With PET-OMat-S (machine-learned potential), we obtain for a sheet of Bi5Sb3S6Se6 (remark: doubtful: it includes the strain energy of another functional's geometry) a ΔE_mix vs. isostructural 2D Bi4S3Se3 and 2D Sb4S3Se3 of 3.157 meV/atom.